Hf3N2O3 (#8) was studied in r²SCAN, where its effective mass of the electron polaron equals 2.4 m0.

Within r²SCAN, lead thiosilicate (#14) is found to have an effective mass of the electron polaron of 1.4 m0.

BiCdClS2 (#62) was studied in r²SCAN, where its effective mass of the electron polaron equals 0.64 m0.

magnesium tungsten oxide (#13) was studied in r²SCAN, where its effective mass of the electron polaron equals 4.8 m0 and its polaronic hole mass equals 5.9 m0.

Within r²SCAN, Sc3GaO6 (scandium gallium oxide) (#148) is found to have an effective mass of the electron polaron of 12 m0.

FeAs4 (iron arsenide) (#20) was studied in r²SCAN, where its effective mass of the electron polaron equals 1.0 m0.

hafnium oxysulfide (#198) was studied in r²SCAN, where its effective mass of the electron polaron equals 1.7 m0.

Ba2AlH7 (C2/c) was studied in r²SCAN, where its effective mass of the electron polaron equals 2.9 m0 and its polaronic hole mass equals 4.5 m0.

Sr2HfS4 (strontium hafnium sulfide) (#55) was studied in r2SCAN+rVV10 and r2SCAN, where its effective mass of the electron polaron equals 1.4 m0.

titanium(IV) pyrophosphate (#205) was studied in r²SCAN, where its effective mass of the electron polaron equals 4.6 m0.

Al2WO6 (P-31m) was studied in r²SCAN, where its effective mass of the electron polaron equals 5.9 m0.

Within r²SCAN, CuPS3 (#136) is found to have an effective mass of the electron polaron of 4.1 m0 and a polaronic hole mass of 2.0 m0.